crystal  system  method  remark  effective formation energy (against the bulk, stoichiometric crystal at 300 °C) [eV]
Si adatom on Hf2Si(101) (CuAl2-type, Hf/Si-terminated)  most stable bulk-truncated termination  RPBE  not checked against measurements; this ideal face wouldn't be stable in equilibrium  -0.93
vacant Ti site at the Si-terminated (100) facet of TiSi (structure type FeB)  most stable bulk-truncated termination  RPBE  not checked against measurements; its lowest form is Si vacancy plus Ti vacancy plus Si adatom; a lower form of the defect may exist; uses lower magnetic states in which it wasn't relaxed; this ideal face wouldn't be stable in equilibrium  0.91